DFT results

1. C34H20F4O2 in P-1, triclinic: r2SCAN+rVV10 shifted to the HSE06 gap optical absorption coefficient for vertical transitions at a wavelength of 589 nm 20 per μm